Computed values

[r²SCAN molecular dynamics] Si(111)-H (one H per top Si atom) with Cl substituted for H at 5.2 nm⁻², one impact of a neutral 25 eV Ar atom, 0° incidence (along the normal), aimed 0.1 Å from the top Si atom, passing an H 1.5 Å above the top at 0.10 Å and an Si at the top at 0.10 Å, slab temperature 0 K (remark: not checked against measurements; one trajectory, not a mean): number of the slab's bonds left broken between the atoms that remain, after relaxing = 3, number of new bonds in the slab between the atoms that remain, after relaxing = 7